According to r²SCAN, HfRhPd$_{2}$ in P4/mmm, tetragonal has an optical reflectivity R at 450 nm of 59 %, an optical reflectivity R at 550 nm of 56 %, an optical reflectivity R at 633 nm of 50 % and an optical reflectivity R at 650 nm of 49 %.
According to r²SCAN, Zr2CuAl in P4/mmm has a plasma energy ħω_p of 4.03 eV, a square root of the mean-square Fermi velocity of 4.56 ×10⁵ m/s, a product of electrical resistivity ρ and carrier mean free path λ of 14.7 ×10⁻¹⁶ Ω m², an ω$_{p}$,min of 3.25 eV, a highest plasma frequency ω$_{p}$ in any direction of 4.37 eV and a ρλ product along the best axis of 11.5 ×10⁻¹⁶ Ω m².
At the r²SCAN level, AgHg2TcF6 in P2/m shows a net magnetization of 0.28 μ_B/atom.
At the r²SCAN level, LaIr$_{4}$Se$_{8}$ in R$\bar{3}$m, rhombohedral shows a zz component of the La electric-field-gradient tensor in its principal axis system of 2.04 ×10²¹ V/m², an EFG asymmetry parameter η at the La site of 0.00, a size of the La NMR quadrupolar coupling C$_{Q}$ of 10.2 MHz and a max. NQR freq. (La) of 2.18 MHz.